We ran LDA on tetragonal ordered In0.5Al0.5As [P4/mmm, #123] and found that its mean density of states in a window of roughly ±0.2 eV centred on EF is 0.503 states/eV per atom and its mean carrier speed at the Fermi energy is 6.729 10⁵ m/s.
When orthorhombic InGaAlP3 [C222, #21] is calculated with PBEsol, the volume per atom is 21.9 A^3/atom.
When hexagonal ordered Ge1.5Si1.5N4 [P-6, #174] (biaxially strained by +2% in the (0001) plane) is calculated with PBE, the lattice strain Δd/d0 of the (0001) planes is -0.738 %.
We ran PBE on trigonal CdCu3O4 [P3m1, #156] and found that its total magnetic moment per atom is 0.15 μ_B/atom.
When a sheet of TaNbMo2Se8 (+0.75% uniaxial strain in its plane, at right angles to a shortest lattice vector) is calculated with PBE, the workfunction is 5.45 eV.
We ran PBEsol on 2H-gallium phosphide (under biaxial strain of +1.6% in the (10-10) plane, other dimensions fixed) and found that its CBM effective mass is 0.17 m₀. In the lab, unstrained GaP (zincblende, F-43m) shows an electron mass of 0.35 m_e (X minimum).
When zinc-blende Si0.5Ge0.5 [F-43m, #216] is calculated with GFN1-xTB (tight binding), the volume per atom is 23.1 A^3/atom.
When cubic gallium bismuthide [F-43m, #216] (with the lattice vectors of GaSb) is calculated with HSE06+D3(BJ), the calculated band-gap energy is 0.00 eV.
When c-titanium disulfide (biaxially strained by +1.5% in the (001) plane) is calculated with GFN1-xTB (tight binding), the calculated band-gap energy is 0.28 eV. Experimentally, unstrained TiS2 (C6 (CdI2 type), P-3m1) has an optical gap of 0.7 eV (298 K, near-stoichiometric, slightly Ti-rich).
When tetragonal germanium monoxide [P4/nmm, #129] is calculated with HSE06, the calculated band-gap energy is 1.48 eV.
When tetragonal ZrSi5N8 [I-4, #82] is calculated with LDA, the crystal density is 3.956 g/cm3, the mean nearest-neighbour (NN) spacing is 1.746 Å, the a-axis length is 6.645 Å, the cell parameter along the c axis is 6.534 Å and the avg. NN distance at the Zr site (4 neighbors) is 1.986 Å.
When a nanosheet of SnIn2Se4 is calculated with r2SCAN (remark: doubtful), the workfunction is 5.41 eV.
We ran PBEsol on cubic Ni3Ga [Pm-3m, #221] (remark: without LO-TO splitting) and found that its highest phonon wavenumber at q = 0 (without LO–TO splitting) is 285 cm⁻¹.
When rhombohedral ordered YSc0.5Ga0.5N2 [R-3m, #166] (-3% axial strain in the [1-100] direction) is calculated with mBJ, the hole conductivity effective mass (directional harmonic mean) is 0.729 m₀.
We ran PBE+D3(BJ) on trigonal ordered In0.5Al0.5N [P3m1, #156] (-1.5% axial strain in the [0001] direction) and found that its volume per atom is 12.9 A^3/atom.
When monoclinic ordered Ge0.5Si0.5O2 [P21, #4] (biaxially strained by -3.6% in the (100) plane) is calculated with PBE (remark: doubtful), the hole conductivity effective mass (directional harmonic mean) is 2.742 m₀.
When monoclinic ordered Zr0.5Ti0.5Se2 [P21/m, #11] is calculated with PBE, the crystal density is 5.631 g/cm3, the mean nearest-neighbour (NN) spacing is 2.632 Å, the a-axis length is 6.847 Å, the unit-cell parameter b is 3.866 Å, the cell parameter along the c axis is 10.65 Å and the interaxial angle β in the conventional cell is 107.9 deg.
We ran PET-OMAD-S (machine-learned potential) on monoclinic Ge2In2STe4 [Cm, #8] and found that its volume per atom is 27.1 A^3/atom.
We ran r²SCAN+rVV10 on tetragonal Ca2TaSnO6 [P4/mmm, #123] (at 2.5 GPa) and found that its mean density of states in a window of roughly ±0.2 eV centred on EF is 0.369 states/eV per atom.
When trigonal ordered ZnS0.75Te0.25 [P3m1, #156] is calculated with Stillinger-Weber (force field) (remark: without LO-TO splitting), the highest phonon wavenumber at q = 0 (without LO–TO splitting) is 449 cm⁻¹.
We ran WC on AlWMo [Imm2] (at 4 GPa) and found that its mean density of states in a window of roughly ±0.2 eV centred on EF is 0.634 states/eV per atom and its mean carrier speed at the Fermi energy is 4.898 10⁵ m/s.
When rhombohedral InB4N5 [R3m, #160] is calculated with MACE-MPA-0 (machine-learned potential) (remark: doubtful: it relaxed to a cell whose proportions differ from the given one's by over 8%), the Hill-averaged shear modulus GH is 147.4 GPa, the VRH-averaged elastic modulus E is 373.5 GPa, the elastic stiffness constant C11 is 558.6 GPa, the elastic stiffness constant C12 is 151.1 GPa, the elastic stiffness constant C13 is 162.7 GPa and the elastic stiffness constant C33 is 369.4 GPa.
We ran PBE+D3(BJ) on 1T-platinum diselenide (biaxially strained by -3% in the (0001) plane) and found that its mean density of states in a window of roughly ±0.2 eV centred on EF is 0.246 states/eV per atom, its mean carrier speed at the Fermi energy is 4.423 10⁵ m/s, its strain energy Es is 22.01 meV per atom and its mean in-plane stress (negative in compression) is -5.854 GPa.
When tetragonal TlInSSe [P4/mmm, #123] (at 1 GPa) is calculated with PBEsol, the volume per atom is 24.1 A^3/atom.